Calculations on a Zn atom (bonded to 4 O; 3.72 Å from the defect) at an O vacancy (charge 0; the missing O was bonded to 1 In, 1 Ga and 1 Zn; nearest metals Ga at 1.7 Å, Zn at 1.8 Å, In at 2.4 Å, Zn at 3.2 Å and In at 3.4 Å) in amorphous InGaZnO4 with LAK on r2SCAN geometries (remark: such values missed their lab check; a learned potential made the glass) yield a ⁶⁷Zn NQCC (C_Q) of 17.9 MHz.